DFT results

When the (10-10) face of RbK4CuSb2 (R-3m) (8.5 Å film) is calculated with r2SCAN+D4, the surface energy γ is 0.4 J m-2. We ran r2SCAN+rVV10 on a sheet of o-silicon diphosphide (Pnma) (1 layer) and found that its conduction band minimum below the vacuum level is 4.2 eV. When Zr2NbTe6 (C2/m) is calculated with rVV10, the E_f is -0.6 eV per atom. We ran DFT-r2SCAN on a (110) film of Ca5PdAu4 (about 8 Å thick) and found that its calculated VBM–CBM gap is 0.0 eV. We ran DFT-HSE06 on Ag5In (R3m) (remark: doubtful) and found that its DOS within ~0.4 eV of E_F is 0.214 states/eV per atom. When a neutral H interstitial (H(i)) in Ba2PtNi (R3m) (28-atom cell) is calculated with DFT-r2SCAN, the DOS within ~0.4 eV of E_F is 0.693 states/eV per atom, the electron spin polarization in an energy window around E_F is -6.88 % and the max. atomic spin moment m_s is 0.457 μB. When the (100) surface of Ag2GaBO4 (I-4) (4.8 Å film) is calculated with HSE03, the ionization energy is 5.4 eV. When the (11-20) surface of Mn2Rh3Ge (P-3m1) (4.2 Å film) is calculated with DFT-r2SCAN, the DOS within ~0.2 eV of E_F is 0.712 states/eV per atom, the electron spin polarization in an energy window around E_F is 23.64 % and the max. atomic spin moment m_s is 4.211 μB. When the (0 1 0) face of SrAu2SnSe4 (I222) (7.9 Å film) is calculated with DFT-HSE06, the conduction band minimum below the vacuum level is 4.0 eV. We ran HISS on a neutral Se vacancy (site 6 of 6) in Ga7AlSe6S2 (P3m1) (48-atom cell) and found that its calculated maximum gap around the Fermi energy is 1.506 eV and its calculated energy gap between occupied and unoccupied states is 1.506 eV. We ran HISS+SOC on the (110) surface of LiZrRhPb (F-43m) (13.7 Å film) and found that its ionization energy is 3.3 eV. When the (1 1 0) face of Pd3In2Sb (Cmcm) (12.2 Å film) is calculated with SOGGA, the workfunction is 4.4 eV. We ran PET-OMat-S (machine-learned potential) on Ti-site Mn (Mn(Ti)) in Ti2PtNiCu2Al2 (P-4m2) (1 in 8) and found that its substitution energy is 1.1 eV. We ran DFT-PBEsol on TiVWSi6 (P2) and found that its DOS within ~0.4 eV of E_F is 0.380 states/eV per atom. We ran DFT-HSE06 on Sb-site Si (Si(Sb)) (site 1 of 3) in Sr2Ni3AuSb4 (C222) (1 in 12) and found that its DOS within ~0.4 eV of E_F is 0.375 states/eV per atom. When the (110) surface of Ag7In3 (C2/m) (8.1 Å film) is calculated with DFT-HSE06 (remark: doubtful: it includes the strain energy of another functional's geometry), the surface energy γ is 0.8 J m-2. When the (1 1 0) face of half-Heusler ZrIrAs (12.9 Å film) is calculated with DFT-HSE06, the conduction band minimum below the vacuum level is 3.7 eV. When K substituting for Cs in CsCaAt3 (P63/mmc) (1 in 6) is calculated with DFT-r2SCAN (remark: doubtful: a reported test of magnetic order or of stability may not show what is said of it), the average distance from the dopant site to its 12 nearest neighbors is 4.438 Å. When a sheet of HfTa2TiSe8 (Cm) (2 layers) is calculated with HSE06+D3(BJ), the DOS within ~0.2 eV of E_F is 0.340 states/eV per atom. We ran DFT-r2SCAN on La-site Hf (Hf(La)) in SrLaAgSe3 (C2/m) (1 in 6) and found that its lattice parameter a is 18.52 Å, its unit-cell parameter b is 4.207 Å, its cell length c is 8.700 Å, its average distance from the dopant site to its 6 nearest neighbors is 2.739 Å and its lattice volume change on a per-atom basis is -2.796 %. We ran DFT-PBEsol on CaCoMnGe2 (I-4m2) and found that its DOS within ~0.2 eV of E_F is 0.506 states/eV per atom, its electron spin polarization in an energy window around E_F is -21.10 %, its arithmetic mean of the Voigt and Reuss shear moduli is 55.90 GPa, its E_Hill is 141.3 GPa, its elastic constant C11 is 163.8 GPa and its elastic constant C12 is 53.29 GPa. We ran DFT-r2SCAN on the (110) surface of Hf3Fe2In (P4/mmm) (12.9 Å film) and found that its surface energy γ is 1.9 J m-2. We ran DFT-PBEsol on the neutral Si vacancy (V(Si)) (site 4 of 6) in GeSi6C6Sn (Cm) (42-atom cell, from the pure elements) and found that its E_f is 5.9 eV. When the (1 0 0) face of Fe2Pd3Ni (C2/m) (11.8 Å film) is calculated with BEEF-vdW (remark: doubtful: it includes the strain energy of another functional's geometry), the surface energy γ is 1.7 J m-2. We ran MS0 on Sc2Cu2Hf2AsS7 (P1) (close pair) (remark: doubtful: it includes the strain energy of another functional's geometry) and found that its E(pair) − E(isolated defects) is -1.109 eV. When hexagonal perovskite Ba5Nb4O15 is calculated with DFT-HSE06, the calculated maximum gap around the Fermi energy is 4.153 eV and the calculated energy gap between occupied and unoccupied states is 4.153 eV. In experiments on it, the band gap is 3.85 eV (layered perovskite). When Rh2Al2Si (P-3m1) is calculated with DFT-HSE06, the calculated VBM–CBM gap is 0.0 eV. When the neutral Ge vacancy (V(Ge)) in Ti4Co7Ge6 (Im-3m) (34-atom cell, from the pure elements) is calculated with DFT-PBEsol, the E_f is 3.0 eV. We ran DFT-HSE06 on a neutral N interstitial in Ir3B2 (Fdd2) (30-atom cell, B-rich) (remark: doubtful: it includes the strain energy of another functional's geometry) and found that its E_f is 3.0 eV. When the (1 0 0) face of YZnSn2 (P4/nmm) (6.5 Å film) is calculated with OFR2 (remark: doubtful: it includes the strain energy of another functional's geometry), the surface energy γ is 1.0 J m-2. We ran DFT-r2SCAN on a neutral S vacancy (site 2 of 6) in Cd7HgS6Te2 (P3m1) (48-atom cell, from the pure elements) and found that its E_f is 3.0 eV. When the neutral F vacancy (Vac(F)) (next to 1 Ge and 1 V) in Ge2VF8 (C2/m) (33-atom cell) is calculated with HSE06+D3(BJ), the net μ_spin per cell is 4 μB and the max. atomic spin moment m_s is 1.301 μB.